DFT results

1. Zn$_4$GaAl$_5$S$_{12}$ in #1: HSE06 calculated direct band gap 4.02 eV, calculated E$_g$^SOC 3.98 eV, density 2.94 g/cm³, energy above the lowest-energy combination of other phases 49 meV/atom
2. AgGaSi$_3$H$_2$Br$_2$Cl in #12: HSE06 (remark: or more) largest eigenvalue of the HSE06 hole effective mass tensor 50 m_e
3. Hf$_6$NTe$_2$ in #4: r²SCAN density 10.75 g/cm³, energy above the lowest-energy combination of other phases 100 meV/atom, cohesive energy 6.03 eV atom⁻¹, total density of states (TDOS) at E$_F$ 0.54 per eV per atom
4. Hf$_3$GeSi$_5$ in #63, (021) surface: GGA-PBEsol γ$_{surf}$ 1.53 J/m^2